Simulation summary

ZnPSeS<sub>2</sub> in C2/m, 2D slab, 1 monolayer by mTASK => E<sub>vac</sub> − E<sub>VBM</sub> 6.12 eV
YS<sub>2</sub> in C2/m, (010) slab, 8.5 Å thick film by MS0 => E<sub>vac</sub> − E<sub>VBM</sub> 5.23 eV
ScOBr, 2D slab by BLYP => E<sub>vac</sub> − E<sub>VBM</sub> 7.02 eV
KOsF<sub>6</sub> in R-3, (11-20) slab, 11.3 Å thick film by GGA-PBEsol => E<sub>vac</sub> − E<sub>VBM</sub> 6.98 eV
Rb<sub>2</sub>TeO<sub>2</sub>F<sub>4</sub>, thin (110)-oriented layer, film thickness ca. 10 Å, Miller–Bravais indices {10-10} in the hexagonal parent, K substitution at the outermost Rb positions by TASK => E<sub>vac</sub> − E<sub>VBM</sub> 6.35 eV
AgInSTe in Cc, (010) slab, 8.6 Å thick film by r²SCAN => E<sub>vac</sub> − E<sub>VBM</sub> 5.74 eV
SrMg2O3 in Immm, (100) surface, 6.7 Å film by GGA-PBEsol => E<sub>vac</sub> − E<sub>VBM</sub> 4.46 eV
MoSTe in Imm2, 2D slab, 1 monolayer by r2SCAN+rVV10 => E<sub>vac</sub> − E<sub>VBM</sub> 5.35 eV
Sn<sub>2</sub>SSe<sub>3</sub> in P2/m, 2D slab, 1 monolayer by r2SCAN+D3(BJ) (remark: doubtful) => E<sub>vac</sub> − E<sub>VBM</sub> 6.46 eV
MgCN<sub>2</sub>, thin (11-20)-oriented layer, ≈8 Å thick, Mg → Zn substitution at the outermost Mg sites by DFT-LDA => E<sub>vac</sub> − E<sub>VBM</sub> 6.00 eV
KCrS<sub>2</sub> in P-3m1, (10-10) slab, 6.2 Å thick film by HSE => E<sub>vac</sub> − E<sub>VBM</sub> 5.12 eV
Mg<sub>2</sub>Cd<sub>3</sub>SSe<sub>4</sub> in R3m, (11-20) slab, 4.2 Å thick film by TASK => E<sub>vac</sub> − E<sub>VBM</sub> 6.31 eV
ScBr3 in R-3, sheet, 4 layers by HSE12 => E<sub>vac</sub> − E<sub>VBM</sub> 8.24 eV
cotunnite-type MnF<sub>2</sub>, (001) slab, 3.4 Å thick film by GGA-PBEsol (remark: not the ground state) => E<sub>vac</sub> − E<sub>VBM</sub> 5.45 eV
LuAgTe2 in P-421m, (100) surface, 6.9 Å film by r²SCAN => E<sub>vac</sub> − E<sub>VBM</sub> 5.75 eV
Tl<sub>5</sub>Br<sub>4</sub>I in C2/m, (100) slab, 13.5 Å thick film by r²SCAN => E<sub>vac</sub> − E<sub>VBM</sub> 5.62 eV
CsMnBiCl<sub>6</sub> in P312, (11-20) slab, 10.2 Å thick film by GGA-PBEsol => E<sub>vac</sub> − E<sub>VBM</sub> 5.48 eV
TeSe2, sheet by WC => E<sub>vac</sub> − E<sub>VBM</sub> 5.38 eV
Ra<sub>2</sub>TeH<sub>2</sub> in I4/mmm, (101) slab, 12.7 Å thick film by GGA-PBEsol => E<sub>vac</sub> − E<sub>VBM</sub> 2.66 eV
SrCo<sub>4</sub>Ge<sub>6</sub>, thin (001)-oriented layer, ~8 Å thick, indexed on the ordered crystal's axes by r²SCAN => E<sub>vac</sub> − E<sub>VBM</sub> 4.42 eV
SrCu<sub>2</sub>Se<sub>2</sub> in P-3m1, (11-20) slab, 10.3 Å thick film by HSE => E<sub>vac</sub> − E<sub>VBM</sub> 4.31 eV
Bi4S5Se in C2/m, (010) surface, 4.0 Å film by r²SCAN => E<sub>vac</sub> − E<sub>VBM</sub> 5.69 eV
SrCa<sub>2</sub>Te<sub>3</sub> in Immm, (001) slab, 6.8 Å thick film by r²SCAN => E<sub>vac</sub> − E<sub>VBM</sub> 4.20 eV
In<sub>5</sub>N<sub>2</sub>PAs<sub>2</sub> in Imm2, (100) slab, 3.9 Å thick film by GGA-PBEsol => E<sub>vac</sub> − E<sub>VBM</sub> 5.36 eV
In<sub>2</sub>Al<sub>3</sub>P<sub>5</sub> in R3m, (11-20) slab, 4.0 Å thick film by r²SCAN => E<sub>vac</sub> − E<sub>VBM</sub> 6.00 eV
HgZn<sub>2</sub>Se<sub>2</sub>Te in P3m1, (11-20) slab, 4.2 Å thick film by BLYP+D3 => E<sub>vac</sub> − E<sub>VBM</sub> 5.35 eV
MgC<sub>2</sub>, thin (110)-oriented layer, ≈14 Å thick, C → Si substitution at the outermost C sites by HSE => E<sub>vac</sub> − E<sub>VBM</sub> 5.99 eV
Ca<sub>2</sub>LaSbO<sub>6</sub> in P2<sub>1</sub>/c, (001) slab, 8.2 Å thick film by r2SCAN+D4 (remark: doubtful: the cells may differ in a second way, such as a distortion that only some of them made, so their differences needn't come from the stated change) => E<sub>vac</sub> − E<sub>VBM</sub> 4.88 eV
Ba5Se4Te in Immm, (100) surface, 9.4 Å film by r²SCAN => E<sub>vac</sub> − E<sub>VBM</sub> 4.12 eV
WMoS<sub>2</sub>Se<sub>2</sub> in Pmc2<sub>1</sub>, 2D slab, 1 monolayer by HSE12 => E<sub>vac</sub> − E<sub>VBM</sub> 6.01 eV
Cd<sub>2</sub>ZnS<sub>2</sub>Te in Cm, (010) slab, 8.3 Å thick film by GGA-PBEsol => E<sub>vac</sub> − E<sub>VBM</sub> 5.68 eV
arsenopyrite-type RhP<sub>2</sub>, (100) slab, 15.8 Å thick film by r²SCAN => E<sub>vac</sub> − E<sub>VBM</sub> 5.35 eV